DFT results

Task: estimate the r²SCAN result for IrLaH6 (space group R-3m, no. 166) (+2.4% biaxial strain in the (11-20) plane).
Answer: wavenumber of the lowest-lying optical phonon at the Brillouin zone centre (negative if imaginary) 58.97 cm^-1, mean electronic dielectric constant ε_∞ 6.021 and isotropically averaged refractive index n(λ → ∞) 2.454

Task: estimate the r²SCAN result for SnRh2Y (space group I4/mmm, no. 139) (+3% shear strain between [110] and [001]).
Answer: wavenumber of the lowest-lying optical phonon at the Brillouin zone centre (negative if imaginary) 115.3 cm^-1

Q: What does r2SCAN+D3(BJ) give for MgRaPH (space group P3m1, no. 156) (+1% biaxial strain in the (0001) plane, other dimensions held)?
A: The wavenumber of the lowest-lying optical phonon at the Brillouin zone centre (negative if imaginary) is 122.7 cm^-1, the mean electronic dielectric constant ε_∞ is 6.710, the isotropically averaged refractive index n(λ → ∞) is 2.590 and the birefringence Δn (n_e − n_o) is -0.080.

Q: What does PBEsol0 give for K6O2S (space group P-31m, no. 162)?
A: The wavenumber of the lowest-lying optical phonon at the Brillouin zone centre (negative if imaginary) is 38.34 cm^-1.

Task: estimate the HISS result for hcp aluminum (space group P63/mmc, no. 194) (+1.6% uniaxial strain along [0001]).
Answer: wavenumber of the lowest-lying optical phonon at the Brillouin zone centre (negative if imaginary) 142.1 cm^-1

Q: What does HSE give for CsVOBrCl3 (space group P1)?
A: The wavenumber of the lowest-lying optical phonon at the Brillouin zone centre (negative if imaginary) is 26.95 cm^-1.

Q: What does SevenNet-l3i5 (machine-learned potential) give for ordered Mg0.8Zn0.2O (space group R3m, no. 160)?
A: The wavenumber of the lowest-lying optical phonon at the Brillouin zone centre (negative if imaginary) is 72.47 cm^-1.

Task: estimate the EAM (force field) result for MgPt6Pd (space group Fm-3m).
Answer: wavenumber of the lowest-lying optical phonon at the Brillouin zone centre (negative if imaginary) 59.33 cm^-1

Task: estimate the GGA-PBEsol result for Rh4As4Te3S (space group Cm).
Answer: wavenumber of the lowest-lying optical phonon at the Brillouin zone centre (negative if imaginary) 105.1 cm^-1

Q: What does PET-OMAD-S (machine-learned potential) give for Pb4CdSSe4 (space group I-4m2, no. 119) (on the lattice of CdHg4SSe4)?
A: The wavenumber of the lowest-lying optical phonon at the Brillouin zone centre (negative if imaginary) is -88.00 cm^-1.

Q: What does GGA-PBEsol give for SnCaKRbO4 (space group P2/m, no. 10) (+3% biaxial strain in the (001) plane, other dimensions held)?
A: The wavenumber of the lowest-lying optical phonon at the Brillouin zone centre (negative if imaginary) is 61.00 cm^-1, the mean electronic dielectric constant ε_∞ is 3.797 and the isotropically averaged refractive index n(λ → ∞) is 1.949.

Q: What does GGA-PBEsol give for In3AgAs2S2 (space group P-4m2, no. 115)?
A: The wavenumber of the lowest-lying optical phonon at the Brillouin zone centre (negative if imaginary) is 36.24 cm^-1.

Q: What does N12 give for SrGeNb2O8 (space group C2/m, no. 12)?
A: The wavenumber of the lowest-lying optical phonon at the Brillouin zone centre (negative if imaginary) is 71.74 cm^-1.

Q: What does MACE-MPA-0 (machine-learned potential) give for SrRuCoAs2 (space group I-4m2)?
A: The wavenumber of the lowest-lying optical phonon at the Brillouin zone centre (negative if imaginary) is 95.40 cm^-1.

Task: estimate the PET-MAD-S 1.6 (machine-learned potential) result for Pt2YMg (space group Fm-3m, no. 225).
Answer: wavenumber of the lowest-lying optical phonon at the Brillouin zone centre (negative if imaginary) 62.47 cm^-1

Task: estimate the MACE-MPA-0+D3(BJ) (machine-learned potential) result for CN (space group Pnnm, no. 58) (+1% uniaxial strain along [010], other dimensions held).
Answer: wavenumber of the lowest-lying optical phonon at the Brillouin zone centre (negative if imaginary) 284.3 cm^-1

Q: What does MACE-MPA-0 (machine-learned potential) give for TiCoRhCu (space group F-43m)?
A: The wavenumber of the lowest-lying optical phonon at the Brillouin zone centre (negative if imaginary) is 181.4 cm^-1.

Q: What does GGA-PBEsol give for PbPt5 (space group Cmmm, no. 65) (on the lattice of Pt5Ga)?
A: The wavenumber of the lowest-lying optical phonon at the Brillouin zone centre (negative if imaginary) is 96.19 cm^-1.

Task: estimate the CHGNet 0.3.0 (machine-learned potential) result for ordered CdS0.5Se0.5 (space group I41/amd, no. 141) (+1.5% biaxial strain in the (001) plane, other dimensions held).
Answer: wavenumber of the lowest-lying optical phonon at the Brillouin zone centre (negative if imaginary) -140.2 cm^-1

Task: estimate the r²SCAN result for SrGe2Br5Cl (space group Cm).
Answer: wavenumber of the lowest-lying optical phonon at the Brillouin zone centre (negative if imaginary) -99.57 cm^-1, mean electronic dielectric constant ε_∞ 4.013 and isotropically averaged refractive index n(λ → ∞) 2.003

Q: What does GGA-PBEsol give for ordered Mg0.5Zn0.5Hf0.5Zr0.5 (space group P4mm, no. 99)?
A: The wavenumber of the lowest-lying optical phonon at the Brillouin zone centre (negative if imaginary) is 104.5 cm^-1, the ab-plane electron-phonon resistivity at room temperature is 41.30 uOhm cm, the ρ_ph(300 K) along c is 92.71 uOhm cm, the λ_e-ph is 0.652 and the electronic mean free path at room temperature is 3.151 nm.

Q: What does r²SCAN give for ordered Mg0.5Hg0.5O (space group R-3m, no. 166)?
A: The wavenumber of the lowest-lying optical phonon at the Brillouin zone centre (negative if imaginary) is 134.5 cm^-1, the isotropic average of the lattice thermal conductivity tensor at room temperature is 22.52 W m⁻¹ K⁻¹, the lattice thermal conductivity perpendicular to the c axis at room temperature is 18.73 W m⁻¹ K⁻¹, the lattice thermal conductivity parallel to c (300 K) is 30.08 W m⁻¹ K⁻¹ and the directionally averaged lattice thermal conductivity at room temperature without isotope scattering is 23.05 W m⁻¹ K⁻¹.

Q: What does r²SCAN give for TiIn3Sc3Se8 (space group R-3m, no. 166)?
A: The wavenumber of the lowest-lying optical phonon at the Brillouin zone centre (negative if imaginary) is 29.39 cm^-1.

Q: What does GGA-PBEsol give for Al2In4AsPSb4 (space group C2, no. 5)?
A: The wavenumber of the lowest-lying optical phonon at the Brillouin zone centre (negative if imaginary) is 36.98 cm^-1.

Task: estimate the HSE result for Y2Se3 (yttrium(III) selenide) (space group C2/m, no. 12).
Answer: wavenumber of the lowest-lying optical phonon at the Brillouin zone centre (negative if imaginary) 75.78 cm^-1

Q: What does SevenNet-l3i5 (machine-learned potential) give for BiIrPb2O6 (space group R-3, no. 148)?
A: The wavenumber of the lowest-lying optical phonon at the Brillouin zone centre (negative if imaginary) is 62.25 cm^-1.

Task: estimate the SevenNet-0 (machine-learned potential) result for Ba2Pt2Zn (space group R-3m).
Answer: wavenumber of the lowest-lying optical phonon at the Brillouin zone centre (negative if imaginary) 43.09 cm^-1

Q: What does LDA give for BN (boron nitride) (space group Fmm2, no. 42) (+4.5% shear strain between [001] and [100])?
A: The wavenumber of the lowest-lying optical phonon at the Brillouin zone centre (negative if imaginary) is 760.3 cm^-1.

Q: What does B3LYP give for Cd2HgBeS4 (space group R3m, no. 160)?
A: The wavenumber of the lowest-lying optical phonon at the Brillouin zone centre (negative if imaginary) is 27.05 cm^-1.

Task: estimate the GGA-PBEsol result for RbLiHgF6 (space group P312).
Answer: wavenumber of the lowest-lying optical phonon at the Brillouin zone centre (negative if imaginary) -105.2 cm^-1

Task: estimate the r²SCAN result for MgS (magnesium sulfide) (space group P42/mnm, no. 136).
Answer: wavenumber of the lowest-lying optical phonon at the Brillouin zone centre (negative if imaginary) 59.12 cm^-1, isotropic average of the lattice thermal conductivity tensor at room temperature 20.15 W m⁻¹ K⁻¹, lattice thermal conductivity perpendicular to the c axis at room temperature 17.79 W m⁻¹ K⁻¹, lattice thermal conductivity parallel to c (300 K) 24.86 W m⁻¹ K⁻¹ and directionally averaged lattice thermal conductivity at room temperature without isotope scattering 20.86 W m⁻¹ K⁻¹

Task: estimate the GGA-PBEsol result for ScCuS2 (space group I-42d, no. 122) (+1.12% shear strain between [001] and [110]).
Answer: wavenumber of the lowest-lying optical phonon at the Brillouin zone centre (negative if imaginary) 57.08 cm^-1, mean electronic dielectric constant ε_∞ 8.682 and isotropically averaged refractive index n(λ → ∞) 2.946